wurtzite AlN (space group P63mc), Sr on Al's site, charge +1, spin 1, about Cs symmetry, nucleus: Sr with 5 N at 2.28 to 2.90 Å, part of the defect, 2.3 Å from the atom with the most spin by DFT-HSE06 → net f spin on the atom (in its PAW sphere) 0.010 electrons
zircon-type ZrSiO$_{4}$, complex of an Al atom occupying a Si lattice site and an O monovacancy, charge 0, spin 1/2, about Cs symmetry, nucleus: Zr with 7 O at 2.09 to 2.23 Å, 3.07 Å from the atom with the most spin by DFT-HSE06 → net f spin on the atom (in its PAW sphere) 0.001 electrons